With r2SCAN+rVV10 with HSE06 band edges, we obtain for SrMg2N2(0001) [P-3m1] on GaAs(110) [F-43m] a VBM of SrMg2N2 relative to GaAs of 0.146 eV and a CBM of SrMg2N2 relative to GaAs of 1.79 eV.
Calculations on a ScAs(100) [Fm-3m] contact on CdGeAs2(100) [I-42d] with r2SCAN+rVV10 with HSE06 band edges (remark: this method failed a lab check: a barrier's change between two metals on one substrate) yield an n-type Schottky barrier height of 0.0488 eV and a p-type Schottky barrier height of 0.405 eV.
Calculations on I41/amd Mo2N(001) on P-4m2 HgCdTe2(001) [zincblende (100)] with r2SCAN+rVV10 yield a shortest interatomic distance across the interface of 2.81 angstrom and an interfacial dipole energy of -0.476 eV.
Calculations on I-42d AgGaS2(101) on R-3m LiRhO2(10-14) with r2SCAN+rVV10 yield a work of separation of 1.13 J/m², a shortest interatomic distance across the interface of 1.91 angstrom and an interfacial dipole energy of 1.59 eV.
Calculations on a TiSi2(010) [Cmcm] contact on ZnO(10-10) [P63mc] with r2SCAN+rVV10 with HSE06 band edges (remark: this method failed a lab check: a barrier's change between two metals on one substrate) yield an n-type Schottky barrier height of -0.242 eV and a p-type Schottky barrier height of 2.76 eV.
With DFT (r2SCAN), we obtain for Ga6Sr5O14 (P21/c) a volume of 14.5 Å^3/atom.
With r2SCAN+rVV10, we obtain for TaO2(100) [P42/mnm] grown on HfO2(111) [Fm-3m], coincidence cell 2 (remark: this method failed a lab check: work of separation) a work of separation of 1.67 J/m².
Calculations on the Zn2Ca (010) surface (Imma) with DFT (r2SCAN) yield a surface energy per unit area of 0.97 J/m².
Calculations on Pm-3m RuAl(100) on P-6m2 InSe(0001) with r2SCAN+rVV10 with HSE06 band edges (remark: this method failed a lab check: a barrier's change between two metals on one substrate) yield an n-type Schottky barrier height of 0.547 eV and a p-type Schottky barrier height of 0.555 eV.
Calculations on Re(0001)/LiNbO3(11−20) with r2SCAN+rVV10 (remark: this method failed a lab check: a work of adhesion's change between two substrates) yield a work of separation of 1.65 J/m², a work of adhesion (capped at twice the metal surface energy) of 1.65 J/m² and a θ_c of 119 degrees.
Calculations on a LuS(100) [Fm-3m] contact on Ga2AsP(100) [P-4m2] [zincblende (110)] with r2SCAN+rVV10 with HSE06 band edges (remark: this method failed a lab check: a barrier's change between two metals on one substrate) yield an n-type Schottky barrier height of 1.30 eV and a p-type Schottky barrier height of 0.462 eV.
With DFT (r2SCAN), we obtain for orthorhombic MnNiGe (Pnma) a volume of 13.2 Å^3/atom.